[DFT (PBEsol)] SrAs (No. 187): ρ_calc = 4.52 g/cc, DOS at the Fermi level = 0.04 per eV per atom
[DFT (r2SCAN)] CsZnGa6 (No. 166): ρ_calc = 5.52 g/cc, energy relative to competing phases = 67 meV per atom, E_coh = 2.48 eV atom⁻¹, DOS at the Fermi level = 0.35 per eV per atom
[r2SCAN+rVV10] CaTl5PbH (No. 129): ρ_calc = 10.17 g/cc, energy relative to competing phases = 36 meV per atom, E_coh = 2.62 eV atom⁻¹, DOS at the Fermi level = 0.38 per eV per atom
[r2SCAN+rVV10] TaSiC2 (No. 156): ρ_calc = 8.91 g/cc, energy relative to competing phases = 193 meV per atom, E_coh = 7.47 eV atom⁻¹, DOS at the Fermi level = 0.20 per eV per atom
[DFT (r2SCAN)] RbWSbO6 (No. 46): ρ_calc = 5.93 g/cc, energy relative to competing phases = -38 meV per atom, E_coh = 5.23 eV atom⁻¹
[DFT (r2SCAN)] FeB-type LaSi: ρ_calc = 5.35 g/cc [expt.: density = 5.386 g/cm³ (orthorhombic, X-ray density)]
[DFT (r2SCAN)] Rb2AgBi (No. 63): ρ_calc = 5.09 g/cc, energy relative to competing phases = -19 meV per atom, E_coh = 2.07 eV atom⁻¹
[DFT (PBEsol)] PtInAl (No. 166): ρ_calc = 9.65 g/cc, DOS at the Fermi level = 0.38 per eV per atom